Formula; Symmetry; Theory; Remark; Alloy formation enthalpy from the P-1 parent compounds Bi6Se4S2Te3 and Sb6Se4S2Te3 [meV atom⁻¹]
Bi4Sb2Se4S2Te3; P-1, No. 2; r²SCAN; doubtful: it includes the strain energy of another functional's geometry; -3.006